Within r2SCAN+rVV10, Ag$_{2}$MnSnTe$_{4}$ [#121] (at 300 K) is found to have a median mean free path of heat carriers of 27 nm, a median v$_{g}$ of heat-carrying phonons of 1.4 km/s and a median relaxation time of heat-carrying phonons of 15 ps. Within r2SCAN + SOC, holes in W2SeS3 [P-6m2] (remark: The undoped crystal's own electrons and holes change the coefficient by 10 μV/K or more up to 10¹⁸ per cm³ at 900 K, and the second set's often at heavier doping and lower temperature too. Those values hang on the gap, and on giving electrons and holes the same relaxation time. r2SCAN usually makes a gap too narrow. HSE06 gives these bands a gap of 1.14 eV) is found to have a Seebeck coefficient (1e+18 cm⁻³ doping, 900 K) of 240 μV/K, a Seebeck coefficient (1e+19 cm⁻³ doping, 900 K) of 376 μV/K, a Seebeck coefficient (1e+20 cm⁻³ doping, 900 K) of 204 μV/K and a Seebeck coefficient (1e+21 cm⁻³ doping, 900 K) of 89 μV/K. AlCdLa$_{3}$S$_{7}$ [#173] was studied in DFT (r2SCAN), where its La c-axis RMS displacement at 298 K equals 0.103 Å, its u$_{rms}$ of La perpendicular to c at 298 K equals 0.091 Å, its Cd c-axis RMS displacement at 298 K equals 0.096 Å, its u$_{rms}$ of Cd perpendicular to c at 298 K equals 0.106 Å, its Al c-axis RMS displacement at 298 K equals 0.082 Å and its u$_{rms}$ of Al perpendicular to c at 298 K equals 0.097 Å. Within DFT (r2SCAN), BGeNdO$_{5}$ [#14] is found to have a max. polar LO freq. of 1208 1/cm.